Calculated properties

Q: What does HSE give for the (10-10) surface plane of Ga₃PdSc₂ (No. 194) (thickness t = 4.6 Å) (remark: doubtful: it includes the strain energy of another functional's geometry)?
A: The surface energy is 1.25 J/m2.

Q: What does optB88-vdW give for the (010) surface of Hf2ZrIn3 (Cmmm) (6.6 Å film) (remark: doubtful: it includes the strain energy of another functional's geometry)?
A: The surface energy is 1.44 J/m2.

Q: What does GGA-PBEsol give for the (110) surface plane of AlAuTa₂ (No. 123) (thickness t = 4.0 Å)?
A: The surface energy is 2.13 J/m2.

Q: What does rev-vdW-DF2 give for the (010) surface plane of Ba₂CaIn₂Sb₄ (No. 12) (thickness t = 5.1 Å) (remark: doubtful: it includes the strain energy of another functional's geometry)?
A: The surface energy is 0.63 J/m2.

Q: What does r²SCAN give for the (100) surface plane of AgCuGe₂La (No. 119) (thickness t = 8.5 Å)?
A: The surface energy is 1.27 J/m2.

Q: What does PET-MAD-S 1.6 (machine-learned potential) give for the (001) surface of Ta2Ru (I4/mmm) (19.3 Å film)?
A: The surface energy is 4.00 J/m2.

Task: estimate the HSE result for the (11-20) surface plane of AcCsS₂ (No. 160) (thickness t = 8.8 Å).
Answer: surface energy 0.53 J/m2

Task: estimate the MEAM (force field) result for the (100) surface plane of CuNi (No. 62) (thickness t = 3.5 Å).
Answer: surface energy 1.57 J/m2

Q: What does SevenNet-0 (machine-learned potential) give for the (11-20) surface plane of Co₂NiPd (No. 187) (thickness t = 3.8 Å)?
A: The surface energy is 2.02 J/m2.

Task: estimate the GGA-PBEsol result for the (11-20) surface plane of RuV₂ (No. 164) (thickness t = 10.3 Å).
Answer: surface energy 3.03 J/m2

Q: What does SOGGA give for the (010) surface of Hf3P (Cmcm) (15.4 Å film) (remark: doubtful: it includes the strain energy of another functional's geometry)?
A: The surface energy is 2.17 J/m2.

Task: estimate the r²SCAN result for the (110) surface plane of Al₅Co₂Ni₂Rh (No. 123) (thickness t = 6.1 Å).
Answer: surface energy 2.02 J/m2

Q: What does HSE give for the (110) surface plane of MgMnPtRh (No. 216) (thickness t = 6.5 Å) (remark: doubtful: it includes the strain energy of another functional's geometry)?
A: The surface energy is 1.74 J/m2.

Task: estimate the BLYP result for the (001) surface plane of Ca₂S₄Si (No. 70) (thickness t = 11.2 Å) (remark: doubtful: it includes the strain energy of another functional's geometry).
Answer: surface energy 0.30 J/m2

Task: estimate the GGA-PBEsol result for the (10-10) surface of Y3Ni2CuAl3 (P-62m) (18.1 Å film).
Answer: surface energy 1.67 J/m2

Q: What does optB88-vdW give for the (10-10) surface plane of HfSc₂Zn₆ (No. 191) (thickness t = 6.4 Å) (remark: doubtful: it includes the strain energy of another functional's geometry)?
A: The surface energy is 1.57 J/m2.